Simulation summary

Task: estimate the r2SCAN+SOC result for Ti substituting for Hf in HfZr3CN3 (space group Pmmm) (1 in 4) (remark: doubtful: it includes the strain energy of another functional's geometry).
Answer: energy of substitution 0.46 eV

Q: What does revPBE give for the point defect Ag_Au in AuPd (space group R-3m) (under +0.8% of biaxial strain in the (0001) plane ({111} on the underlying cubic axes), 1 in 16) (remark: doubtful: it includes the strain energy of another functional's geometry)?
A: The energy of substitution is -0.11 eV.